Calculations on a neutral La vacancy (site 1 of 2) in La3Pt2Si4 (C2/m) (27-atom cell) with r2SCAN yield a D(E) averaged from about 0.4 eV below to about 0.4 eV above E<sub>F</sub> of 0.537 states/eV per atom. Calculations on a neutral Ta vacancy (next to 10 Ir and 2 Ta) in Ta3Ir5 (Cmmm) (32-atom cell) with PBEsol yield a D(E) averaged from about 0.4 eV below to about 0.4 eV above E<sub>F</sub> of 0.657 states/eV per atom. With PBEsol, we obtain for Sr incorporated on the Ba sublattice (site 2 of 2) in Ba<sub>3</sub>Sc<sub>2</sub>BiO<sub>9</sub> (P-3m1) (1 of 6 replaced) a D(E) averaged from about 0.4 eV below to about 0.4 eV above E<sub>F</sub> of 0.629 states/eV per atom. With LDA, we obtain for Rh incorporated on the Zr sublattice in cubic BaZrO<sub>3</sub> (1 of 7 replaced) a net spin magnetic moment per cell of 1 μ_B and a maximum spin magnetic moment on a single atom of 0.561 μ_B.